Within MACE-MPA-0+D3(BJ) (machine-learned potential), Mo4Se7S (space group R3m) is found to have a volume of 20 Å³ per atom.

In the lab, Ba2O4Si (Pnma) shows a formation enthalpy of -2287.8 kJ/mol (298 K). orthorhombic Ba2O4Si (space group Pnma, orthorhombic) was studied in PBEsol, where its E_form equals -3.1 eV atom⁻¹.

A Ga-for-Sn substitution in ordered Sn0.25Si0.75 (space group P2_1/m, monoclinic) (1 in every 8 substituted) was studied in PBEsol, where its energy of substitution equals -0.7 eV.

ordered W0.75Mo0.25Te1.75Se0.25 (space group Pm, monoclinic) was studied in PBE+D3(BJ), where its density of states within about 0.4 eV of the Fermi energy equals 0.300 states/eV per atom and its energy relative to the composition-weighted average of W3MoTe8 and W3MoSe8 in their Pm forms equals 15.32 meV per atom.